| Crystal | Space group | Functional | Result |
|---|---|---|---|
| Ni9Rh2Cu | P4/mmm | r2SCAN | states at the Fermi level per eV per atom of its element (Ni 3d) 0.91; states at the Fermi level per eV per atom of its element (Rh 4d) 0.92; states at the Fermi level per eV per atom of its element (Cu 3d) 0.19 |
| Nb<sub>2</sub>V<sub>3</sub>Mo | R-3m, rhombohedral | r2SCAN | unscreened plasma energy of free electrons 3.32 eV; least unscreened plasma energy over polarisations 3.02 eV; lowest plasmon 10.28 eV; sunlight absorbed by an opaque piece 38 %; daylight through a 10 nm film 11 %; width of hyperbolic range 0.00 eV |